## MoTa5(010) [Cmmm, No. 65], d_slab = 20.8 Å
HISS results
calculated bandgap: 0.00 eV

## Sc4Ir2Rh [R-3m], (0001) surface, 14.6 Å film
HSE06 hybrid DFT results
calculated bandgap: 0.00 eV

## Mn2Fe4GeGa [Amm2, No. 38]
HSEsol results
calculated bandgap: 0.00 eV

## AgMgO2 [Cmmm, No. 65]
HSE06 hybrid DFT results
remark: doubtful
calculated bandgap: 0.41 eV

## In2TiTa5 [I4/mmm, No. 139]
HISS results
calculated bandgap: 0.00 eV

## InV2(110) [I4/mmm, No. 139], d_slab = 4.5 Å
TM results
calculated bandgap: 0.00 eV

## CoCuS2 [R-3m, No. 166]
HISS results
calculated bandgap: 1.74 eV

## Sn2HgSeTe2 [C2]
optB86b-vdW results
calculated bandgap: 0.00 eV

## Hf2ZrNi [P4/mmm]
DFT-LDA results
calculated bandgap: 0.00 eV

## CrRb2Cl4(100) [I4/mmm, No. 139], d_slab = 5.0 Å
HSE12s results
calculated bandgap: 3.65 eV

## Sb2S2Te [R3m, No. 160], free-standing 2D crystal, 1-layer slab
PBEsol+D3(BJ) results
calculated bandgap: 0.90 eV

## ordered Mg0.5Zn0.5Te [Pmn2_1, No. 31]
DD-RSH-CAM results
calculated bandgap: 2.96 eV

## NaSnF2Cl [P21/m], (110) surface, 10.0 Å film
HISS results
calculated bandgap: 5.08 eV

## In4CuAu(101) [P4/mmm, No. 123], d_slab = 14.8 Å
HSE06 hybrid DFT results
calculated bandgap: 0.00 eV

## WVO5 [C2/c, No. 15]
GGA-PBEsol results
calculated bandgap: 0.00 eV

## YPd3Au4 [I4/mmm], (100) surface, 6.1 Å film
HSE12 results
calculated bandgap: 0.00 eV